Computed values

When InGaSe2 (P3m1) is calculated with PBE+D3(BJ), the formation energy is -0.50 eV per atom.

When the NbW2Mo(010) surface (No. 35) (9.0 Å film) is calculated with GGA-PBEsol, the surface energy is 3.18 J/m².

We ran GGA-PBE on a neutral missing As atom (site 3 of 3) in In2Ga2As3Sb (No. 1) (32-atom cell, from the pure elements) and found that its formation energy is 2.01 eV.

When the CaF2(111) surface (No. 225) (6.4 Å film) is calculated with LDA (remark: doubtful: it includes the strain energy of another functional's geometry), the surface energy is 0.62 J/m². As measured, it has a surface energy of 0.45 J/m² (single crystal, (111) face, low temperature, cleavage).

When WNbV2O8 (No. 47) is calculated with GGA-PBEsol, the density of states within about 0.4 eV of the Fermi level is 0.506 states/eV per atom, the spin polarisation near the Fermi level is 55.18 % and the largest spin moment on one atom is 1.395 μB.

When Pb2AlTaO6 (Fm-3m) is calculated with GGA-PBE, the mean electron effective mass is 0.27 electron masses.

When GeSi2N4 (No. 11) is calculated with GGA-PBEsol (remark: doubtful), the formation energy is -0.90 eV per atom.

We ran r2SCAN+D3(BJ) on a two-dimensional structure of SnSSe (No. 8) (2 layers) and found that its mean distance to the nearest neighbour is 2.615 Å, its height between the outermost atoms is 9.397 Å and its mean spacing of the layers is 6.157 Å.